Calculated properties

* CuOI (No. 33): r²SCAN+D3(BJ) mass density 4.562 g/cc, average nearest-neighbour interatomic distance 2.098 Å, a 11.24 Å, lattice parameter b 6.589 Å, first-shell ⟨d⟩ at the I site 2.607 Å
* Mg7S2Se2Te3 (R3m), -0.75% biaxial strain in the (11-20) plane: DFT-r2SCAN computed direct gap E_g,dir 2.074 eV